First-principles data

DFT-r2SCAN run on ordered Sn0.2Si0.8C (I-4m2) (remark: doubtful) finished: hole mass (harmonic mean over directions) = 0.515 m_e
RPBE run on Al2GaInO6 (Cm) (remark: doubtful) finished: hole mass (harmonic mean over directions) = 3.021 m_e
DFT (LDA) run on AlGaInP3 (P3m1) finished: hole mass (harmonic mean over directions) = 0.262 m_e
DFT (LDA) run on orthorhombic SiSe2, +1.5% biaxial strain in the (001) plane (remark: doubtful: it relaxed to a cell whose proportions differ from the given one's by over 8%) finished: hole mass (harmonic mean over directions) = 1.194 m_e, energy relative to the unstrained cell = 0.654 meV/atom, mean in-plane stress, positive in tension = 0.384 GPa
DFT-PBEsol run on ZrGeSi2O8 (C2), -1.5% biaxial strain in the (100) plane (remark: doubtful) finished: hole mass (harmonic mean over directions) = 3.142 m_e
DFT-PBE run on S (P3121) (remark: doubtful: it relaxed to a cell whose proportions differ from the given one's by over 8%) finished: hole mass (harmonic mean over directions) = 2.142 m_e, shear modulus (Hill average) = 3.90 GPa, Young's modulus (Hill average) = 9.79 GPa, elastic constant C11 = 2.34 GPa, elastic constant C12 = 0.89 GPa [measured: S (Fddd): Young's modulus 19.5 GPa; S (orthorhombic, Fddd): shear modulus 5.3 GPa (single crystal, 298 K, isotropic aggregate value)]
PW91 run on Mo4Se7S, sheet finished: hole mass (harmonic mean over directions) = 0.656 m_e
DFT-PBEsol run on ordered CdSe0.25Te0.75 (Pmm2), -4.5% biaxial strain in the (100) plane finished: hole mass (harmonic mean over directions) = 0.147 m_e, energy relative to the unstrained cell = 28.59 meV/atom, mean in-plane stress, positive in tension = -2.945 GPa
PBE+D3(BJ) run on ordered Sn0.5Ge0.5P (R3m) (remark: doubtful) finished: hole mass (harmonic mean over directions) = 0.314 m_e
DFT-r2SCAN run on HfSi5N8 (I-4) (remark: doubtful) finished: hole mass (harmonic mean over directions) = 1.881 m_e
DFT-PBE run on HfSn3Se6S2, sheet, +0.75% biaxial strain in its plane finished: hole mass (harmonic mean over directions) = 0.429 m_e
r2SCAN+D3(BJ)-ATM run on ordered Ge0.5Si2.5N4 (I-4), +4.5% biaxial strain in the (100) plane (remark: doubtful) finished: hole mass (harmonic mean over directions) = 1.395 m_e
DFT-PBEsol run on SiGe5N8 (Pm) (remark: doubtful) finished: hole mass (harmonic mean over directions) = 7.183 m_e
DFT-PBEsol run on ordered Ge0.5Si0.5O2 (C2221) finished: hole mass (harmonic mean over directions) = 2.646 m_e
DFT-PBEsol run on Ba2ZrPbO6 (P4/mmm) (remark: doubtful) finished: hole mass (harmonic mean over directions) = 1.196 m_e
DFT (LDA) run on ordered Mg0.125Zn0.875O (R3m), -0.5% biaxial strain in the (10-10) plane finished: hole mass (harmonic mean over directions) = 0.460 m_e
LAK run on Lu2MgO4 (I4/mmm), on the lattice of MgSc2O4 finished: hole mass (harmonic mean over directions) = 1.240 m_e
SCAN run on ordered ZnS0.5Se0.5 (Cm) finished: hole mass (harmonic mean over directions) = 0.439 m_e
DFT-PBEsol run on rutile-type MnF2 (remark: doubtful) finished: hole mass (harmonic mean over directions) = 3.289 m_e
DFT-PBEsol run on HfGe4SiN8 (R3m) finished: hole mass (harmonic mean over directions) = 0.781 m_e, shear modulus (Hill average) = 119.8 GPa, Young's modulus (Hill average) = 307.1 GPa, elastic constant C11 = 424.6 GPa, elastic constant C12 = 155.4 GPa
GFN1-xTB (tight binding) run on GeSi2 (Cm), +1.6% uniaxial strain along [010], other dimensions held finished: hole mass (harmonic mean over directions) = 0.383 m_e, energy relative to the unstrained cell = 2.282 meV/atom, uniaxial stress, positive in tension = 1.844 GPa
DFT-PBE run on MoHfCaO6 (F-43m) (remark: doubtful) finished: hole mass (harmonic mean over directions) = 1.549 m_e
PBE+D3(BJ) run on LiSe2O2Cl (Imm2), on the lattice of LiS2O2Cl finished: hole mass (harmonic mean over directions) = 1.113 m_e
PBE+D3(BJ) run on Sb4S4BrI3 (Pm) finished: hole mass (harmonic mean over directions) = 1.079 m_e
DFT-PBEsol run on GaBi2ScO6 (R3) (remark: doubtful) finished: hole mass (harmonic mean over directions) = 1.690 m_e
DFT (LDA) run on MgGe2ZrO5 (P3m1), +1.5% biaxial strain in the (0001) plane, other dimensions held finished: hole mass (harmonic mean over directions) = 3.806 m_e
optB88-vdW run on Ti2ZrBa3O9 (P4/mmm) finished: hole mass (harmonic mean over directions) = 1.256 m_e
vdW-DF-cx run on Zn2Cd3Mg3S8 (C2/m) finished: hole mass (harmonic mean over directions) = 0.543 m_e
DFT-r2SCAN run on HfTiPb2O6 (Pmm2) (remark: doubtful) finished: hole mass (harmonic mean over directions) = 0.577 m_e
revPBE run on ordered Cs0.5Na0.5F (R-3m), +0.5% biaxial strain in the (0001) plane (remark: doubtful) finished: hole mass (harmonic mean over directions) = 3.284 m_e
DFT-PBEsol run on ordered HgBr0.5I0.5 (I4mm), +2% biaxial strain in the (110) plane finished: hole mass (harmonic mean over directions) = 0.644 m_e, energy relative to the unstrained cell = 5.106 meV/atom, mean in-plane stress, positive in tension = 1.202 GPa
DFT-PBE run on Sn2TiZrS8, two-dimensional structure, +0.75% biaxial strain in its plane finished: hole mass (harmonic mean over directions) = 0.712 m_e, energy relative to the unstrained cell = 1.049 meV/atom, mean in-plane stress, positive in tension = 0.569 N/m